Simulation summary

GGA-PBEsol predicts that neutral Rh on the Zn site in Rh2ZnB (No. 11) (32-atom cell, from the pure elements) has an energy of formation of 1.4 eV.

GGA-PBEsol gives a (11-20)-oriented surface of Mn$_2$ZnO$_6$ (P-31m) (film 9.6 angstroms in thickness) an average DOS within approximately ±0.2 eV of the Fermi level of 0.373 states/eV per atom, a spin polarization near the Fermi level of 99.98 % and a largest single-site spin moment (m$_{max}$) of 2.166 μB.

GGA-PBEsol gives a (110)-oriented surface of WPt$_3$Ni (C2/c) (film 8.4 angstroms in thickness) an average DOS within approximately ±0.2 eV of the Fermi level of 1.001 states/eV per atom.

DFT-LDA gives a (001)-oriented film of Sc$_2$NiAl$_4$Si$_2$ (thickness: approx. 9 Å, indexing: ordered cell, substitution: Mg for outermost Sc) (remark: doubtful) a work function of 3.5 eV.

SevenNet-0 (machine-learned potential) predicts that Au substituting for Rh (next to 2 Cu, 6 Mg and 6 Rh) in Mg5Rh6Cu (C2/m) (1 in 12) has a substitutional energy of -0.6 eV.

PBEsol+DMFT predicts that a (111)-oriented film of TaRh$_3$ (≈11 Å thick, Rh → Pd substitution at the outermost Rh sites) has a calculated E$_{gap}$ of 0.0 eV.

rev-vdW-DF2 predicts that the (11-20) surface of Hf2CSb (R-3m) (10.1 Å film) has an average DOS within approximately ±0.2 eV of the Fermi level of 0.547 states/eV per atom.

DFT-LDA predicts that Sc$_4$CSe$_3$ (I4/mmm) has an average DOS within approximately ±0.4 eV of the Fermi level of 0.384 states/eV per atom.

SevenNet-0 (machine-learned potential) predicts that a neutral Sn-site vacancy (site 4 of 4) in MgCdSn$_4$O$_6$ (Cm) (pure-element reservoirs, 36-atom supercell) (remark: doubtful: it includes the strain energy of another functional's geometry) has an energy of formation of 1.9 eV.

r²SCAN gives a (10-10)-oriented surface of Au$_2$Sn$_3$ (R-3c) (film 8.4 angstroms in thickness) an average nearest-neighbor distance ⟨d$_{NN}$⟩ of 2.757 Å, a slab thickness d between the centres of the outermost atoms of 6.415 Å and a min. internuclear distance of 2.691 Å.

r²SCAN gives a (0001)-oriented surface of Au$_3$Cu$_3$Ga (P6$_3$/m) (film 11.2 angstroms in thickness) an average nearest-neighbor distance ⟨d$_{NN}$⟩ of 2.592 Å, a slab thickness d between the centres of the outermost atoms of 9.249 Å and a min. internuclear distance of 2.557 Å.

HSE gives Ga on the Hg site in CdHgZn$_2$Te$_4$ (Cm) (1 out of 4) a calculated maximum bandgap in the neighbourhood of the Fermi energy of 0.755 eV and a calculated gap between the highest occupied and lowest unoccupied levels of 0.000 eV.

DFT-LDA gives Sb substituting for Ti (site 2 of 4) in HfTi4S4Se6 (P3m1) (25% Sb) an average DOS within approximately ±0.4 eV of the Fermi level of 0.403 states/eV per atom.

r²SCAN gives a (100)-oriented surface of Co$_8$Pt$_3$ (C2/m) (film 7.8 angstroms in thickness) an average DOS within approximately ±0.2 eV of the Fermi level of 0.754 states/eV per atom, a spin polarization near the Fermi level of -66.63 % and a largest single-site spin moment (m$_{max}$) of 2.190 μB.

GGA-PBEsol predicts that Nb$_3$AlC$_2$N$_2$ (P3m1) has an average DOS within approximately ±0.4 eV of the Fermi level of 0.492 states/eV per atom.

GGA-PBEsol gives a (001)-oriented surface of TaV$_2$Ge$_6$ (C222) (film 6.6 angstroms in thickness) a work function of 4.4 eV.